DFT results

RbPbCo2Br8 (space group R-3) by r2SCAN+U+rVV10 => mean Bader charge on rubidium atoms 0.88 e, mean Bader charge on lead atoms 1.26 e, mean Bader charge on cobalt atoms 1.09 e, mean Bader charge on bromine atoms -0.54 e
Cm4Si3S12 (space group R3c) by r2SCAN meta-GGA => principal component of the electric field gradient at the silicon site 2.01 ×10²¹ V/m², EFG asymmetry parameter η at the Si site 0.77
Mg2MnNb2O8 (space group C2/c) by r2SCAN+U => calculated direct band gap 2.92 eV
Mo2Br8Cl (space group C2/m) by r2SCAN+U+rVV10 => principal component of the electric field gradient at the molybdenum site 5.36 ×10²¹ V/m², EFG asymmetry parameter η at the Mo site 0.40, magnitude of the Mo quadrupole coupling constant 2.85 MHz, highest Mo NQR frequency 0.831 MHz, principal component of the electric field gradient at the chlorine site 20.3 ×10²¹ V/m², EFG asymmetry parameter η at the Cl site 0.18
Pt9Ga3B4 (space group P-62c) by r2SCAN meta-GGA => DOS(EF) (with SOC) 0.29 per eV per atom
Bi2Cu2Al2S3Cl8 (space group P63/m) by r2SCAN shifted to the HSE06 gap+SOC => refractive index for 589 nm light polarised normal to the c axis 2.59, n (E ∥ c, λ = 589 nm) 2.22
K2CeSbSe4 (space group P2/m) by r2SCAN+rVV10 => principal component of the electric field gradient at the antimony site -2.11 ×10²¹ V/m², EFG asymmetry parameter η at the Sb site 0.89, magnitude of the Sb quadrupole coupling constant 27.7 MHz, highest Sb NQR frequency 7.45 MHz
La2CrNi3As4 (space group P-4m2) by r2SCAN meta-GGA => E_form -0.88 eV/atom
C10H8Cl2O4 (space group P-1) by r2SCAN+rVV10 => ΔE(VB1–VB2) 0.09 eV
Ba8PdGa2 (space group C2/m) by r2SCAN+rVV10 => electronic density of states at the Fermi level N(EF) 0.63 per eV per atom
C6H7ClO4S (space group P2_12_12_1) by r2SCAN+rVV10 => E_form -0.42 eV/atom
Nb4W3Cr (space group P4/mmm) by r2SCAN meta-GGA => absolute local spin moment on Cr including SOC 1.00 Bohr magnetons
BiInS2 (space group P2_1/m) by r2SCAN shifted to the HSE06 gap+SOC => refractive index in the long-wavelength limit 3.70, electronic part of the relative permittivity (εel) 13.7, n(589 nm) 3.69, optical anisotropy Δn in the long-wavelength limit 1.352, Δn at 589 nm 0.300, lowest photon energy with direct absorption coefficient α_dir ≥ 1 μm⁻¹ 0.69 eV
Mg4Rh3 (space group I4/mmm) by r2SCAN meta-GGA => R(450 nm) 49 %, R(550 nm) 54 %, R(633 nm) 57 %, R(650 nm) 58 %
La6CrGe2Se14 (space group P1) by r2SCAN+rVV10 shifted to the HSE06 gap => refractive index in the long-wavelength limit 2.68, electronic part of the relative permittivity (εel) 7.19, n(589 nm) 2.77, optical anisotropy Δn in the long-wavelength limit 0.041, Δn at 589 nm 0.198, lowest photon energy with direct absorption coefficient α_dir ≥ 1 μm⁻¹ 1.63 eV
YAgZn3 (space group Cmcm) by r2SCAN meta-GGA => 400–700 nm absorption cross section per volume of a sphere in water in the small-particle limit 27 μm²/μm³, 700–1350 nm absorption cross section per volume of a sphere in water in the small-particle limit 3.5 μm²/μm³
Cs3HIF (space group P2_1/m) by r2SCAN+rVV10 => ΔE(VB1–VB2) 0.00 eV
C12H12CuN10O6 (space group P-1) by r2SCAN+rVV10 => distance to the convex hull 492 meV per atom, energy of cohesion 4.64 eV/atom, crystal density 1.89 g/cm3
Zr2Ni2Rh4B (space group I4/mmm) by r2SCAN meta-GGA => principal component of the electric field gradient at the zirconium site -1.37 ×10²¹ V/m², EFG asymmetry parameter η at the Zr site 0.00, magnitude of the Zr quadrupole coupling constant 5.81 MHz, highest Zr NQR frequency 1.74 MHz, principal component of the electric field gradient at the nickel site 0.59 ×10²¹ V/m², EFG asymmetry parameter η at the Ni site 0.00
C2H7MnO8P (space group P2_1/c) by r2SCAN+U+rVV10 => G-modulus 21.9 GPa, Young modulus 56.2 GPa, transverse contraction ratio 0.28, crystal density 2.47 g/cm3, hydrostatic bulk modulus 39.1 GPa, universal elastic anisotropy (AU) 0.92
Au7Zn3Ga (space group C2/m) by r2SCAN meta-GGA => ε′(633 nm) -21, imaginary part of the dielectric function at 633 nm 16
Ce2CrN3 (space group Immm) by r2SCAN meta-GGA => max. atomic-sphere spin moment ms 2.08 Bohr magnetons
BiTa(P2O7)2 (space group P2_1/c) by r2SCAN meta-GGA => P 3p orbital occupancy per atom 1.1, centroid of the occupied P 3p PDOS (E_VBM = 0) -5.75 eV, O 2p orbital occupancy per atom 5.0, centroid of the occupied O 2p PDOS (E_VBM = 0) -3.29 eV
PdZr2S4 (space group Cm) by r2SCAN shifted to the HSE06 gap => principal refractive index at 589 nm (axis inclined 14° to c) 3.72, refractive index along the b axis at 589 nm 3.77, real part of the refractive index at 589 nm with the electric field 41° off the a axis 4.02